At the r²SCAN level, InLiSe₂ (Pna2₁) shows a shear modulus G of 15 GPa and a Young's modulus of 39 GPa. According to r²SCAN+rVV10, Bi₃La₃Y₂ (P6₃/mcm) (remark: the magnetic order is undecided) has a total magnetic moment per atom of 0.00 μ_B/atom. According to GGA-PBEsol, Mg2AlCr3S8 (R-3m) (temperature: 300) (remark: without scattering by spins) has a κ_L in the highest-conductivity direction (BTE, PBEsol, 300 K) of 15.95 W/m-K, a κ_l,avg (300 K, isotopically pure, BTE, PBEsol) of 15.71 W/m-K, an a-axis lattice thermal conductivity at room temperature (BTE, PBEsol) of 15.95 W/m-K, a κ_L along b at room temperature (BTE, PBEsol) of 15.95 W/m-K and a c-axis lattice thermal conductivity at room temperature (BTE, PBEsol) of 14.68 W/m-K. According to r²SCAN, of the electrons alone, at long wavelengths, Ca₂Hf₃O₈ (C2/m) has a refractive index of 1.897 and a n_max − n_min of 0.186. According to r²SCAN, the (101̄1) surface of NiSi₃Tb₂ (P6/mmm) (ISPIN = 1) has a workfunction of 3.25 eV. According to HSE, Sr2SeS (R-3m) has a computed minimum direct band gap of 3.73 eV and a computed E_g (with SOC) of 3.05 eV. At the r²SCAN, for the best-conducting or the mean polarisation level, GeMgNi (Pnma) (remark: above a zero of ε1 at 2.54 eV that is too damped to count) shows a lowest plasmon energy (best-conducting or mean polarization) of 16.74 eV. According to harmonic phonons (r²SCAN+U, with PBEsol+U's Born charges), O₆ScV₂ (Cm) has a lowest q = 0 optical phonon wavenumber at the r2SCAN+U level (negative for an unstable mode) of 56 cm^-1, a r2SCAN+U maximum zone-center phonon frequency without the nonanalytic correction of 896 cm^-1, a min ω_ph(q) over cell-doubling q (r2SCAN+U, < 0 if imaginary) of 39 cm^-1, a wavenumber of the largest imaginary mode at the r²SCAN+U level (written as negative, 0 if absent) of 0 cm^-1, a highest r2SCAN+U phonon frequency of 952 cm^-1 and a centroid of the r2SCAN+U phonon DOS of 395 cm^-1. At the r²SCAN level, Gd₂O₅Si (C2/c) shows a total magnetic moment per atom of 0.00 μ_B/atom. At the r²SCANh level, AsBePSn (Cc) shows a formation energy of -0.28 eV per atom. According to r²SCAN, AuO₆Sr₂Ta (P2₁/m) has a computed VBM–CBM gap of 1.36 eV. At the r²SCAN+rVV10 level, La5GaTe4 (I4/m) (anion: Te) shows a ΔE_rxn for hydrolytic decomposition yielding H₂Te of 0.13 eV per H₂O. According to r²SCAN, the (001) surface of LiN₃V₂ (Cmcm) has a workfunction of 3.92 eV. According to G0W0@r²SCAN, before the exciton, CdGeLi₂S₄ (Pmn2₁) has a computed G₀W₀ quasiparticle gap (excitonic effects neglected) of 4.13 eV. According to r²SCAN, averaged at 300 K, over all directions, Lu4Al2O9 (P21/c) has an average effective mass of holes of 10.80 m0. At the HSE level, nitratine (NNaO₃) shows a formation energy of -0.93 eV per atom. Experimentally, NNaO3 (R-3c) has a formation enthalpy of -467.9 kJ/mol (298 K). According to r²SCAN, Al₆FeGa₂ (P6̄2m) has a formation energy of -0.05 eV per atom. At the r²SCAN+rVV10 level, the (0001) surface of Ge₇HoIr₃ (R3̄c) shows a surface energy σ of 1.56 J/m². According to r²SCAN, B₆Hf₅ (Cmmm) has a crystallographic density D_x of 11.97 g/cm^3, an energy relative to competing phases of 17 meV atom⁻¹, an atomization energy per atom of 7.13 eV per atom and a DOS(E_F) of 0.31 per eV per atom. According to r²SCANh, BaZnO2 (P3121) has a computed minimum direct band gap of 3.72 eV, a crystallographic density D_x of 5.83 g/cm^3 and an energy relative to competing phases of -12 meV atom⁻¹. At the r²SCAN0 level, Al₂₂Mg₇O₄₀ (Cm) shows a total magnetic moment per atom of 0.00 μ_B/atom. According to r²SCAN, Ti3SnO (Cmcm) has an intermediate-to-maximum principal plasma frequency ratio of 0.85, a solar absorptivity of a planar surface of 43 %, a visible light transmission (VLT) at 10 nm film thickness of 26 %, a localized surface plasmon resonance quality factor −ε_1/ε_2 at 633 nm of 0.04, an optical reflectance for 633 nm light of 54 % and a variation of reflectance R with polarisation at 633 nm of 7 points. According to DD-RSH-CAM, O₄Sm₂Sr (Fd3̄m) (remark: 4f levels left out) has a computed VBM–CBM gap of 6.58 eV. According to r²SCAN, the (112̄4) surface of AsAuSr (P6₃/mmc) has an IP of 3.62 eV. At the r²SCAN level, ZrNbGa (P63/mmc) shows a formation energy of -0.45 eV per atom. According to r²SCAN, KCdAs (P4/nmm) has an EPC constant λ at a p-type doping level of 0.1 holes/atom (r2SCAN) of 0.15, a r2SCAN ω_ln for hole doping of 0.1 per atom of 11.1 meV, a superconducting T_c from an anisotropic r2SCAN calculation at a hole concentration of 0.1 per atom of 0.0 K and a r2SCAN-calculated critical temperature for superconductivity at a hole doping level of 0.1 per atom of 0.0 K. At the r²SCAN level, the (001) surface of NaLaTa2O7 (I-4m2) (remark: may be polar) shows a surface energy σ of 1.53 J/m². According to r²SCAN, hexagonal GaO₃Y (P6₃cm) has a r2SCAN electronic dielectric constant of 3.90. According to r²SCAN, O₄₁Sb₂₄V₂ (P222) has a mean atomic volume of 15.2 Å3/atom. At the AMSET without the carriers' screening of phonons (r²SCAN's bands fitted to HSE06's, with spin-orbit coupling) level, K2NiF4-type Ba₂O₄Pb shows an AMSET electron drift mobility at T = 900 K of 6 cm²/(V s), an n-type PF_max at 900 K calculated with AMSET of 2.0 μW/(cm K²), a Seebeck coefficient calculated with AMSET at 900 K and an electron concentration of 10¹⁹ cm⁻³ of -326 μV/K, a peak dimensionless figure of merit for electron carriers at 900 K with an assumed phonon thermal conductivity κ_ph of 0.15, an electron mobility μ_e at 900 K along the second-highest-mobility axis (AMSET) of 6 cm²/(V s) and a polar optical phonon scattering rate of electrons in the pure crystal at 900 K of 597.2 per ps. According to PBEsol, with HSE06's band energies, BeP₂Sn (I4̄2d) has a product of the hole mobility and the 3/2 power of the relative DOS effective mass of 130 cm²/(V s) and a hole mobility perpendicular to the c axis in a tetragonal, trigonal or hexagonal crystal of 460 cm²/(V s). According to r²SCAN's bands with HSE06's correction to the gap (with spin-orbit coupling), Ag3TaS4 (P-43m) (temperature: 600, carriers: electrons, doping: 19) has a computed E_g (with SOC) of 2.69 eV.